With r²SCAN, we obtain for Cu substituting for Al at the coincidence interface of RuAl(110) with N-terminated TiN(111) (most stable site, one solute atom per 1.64 nm², matched at 13:21 surface cells, rotated by 11.3°, TiN strained by 1.7% and -1.2%) (remark: an idealized interface, with no sites tried inside the TiN) a shortest Cu-N distance from the solute of 1.87 angstrom, a shortest Cu-Ru distance from the solute of 2.54 angstrom, a Bader partial charge of the Cu impurity atom of 0.27 e, an atomic magnetic moment of the Cu solute, Hirshfeld partitioning of 0.00 μ_B and a V$_{Vor}$(Cu solute) of 12.6 Å^3.